| compound | symmetry | functional | remark | magnetization M [μB per atom] |
|---|---|---|---|---|
| Zr₂Si (zirconium silicide) | Pnma | r²SCAN | the magnetic order is undecided | 0.00 |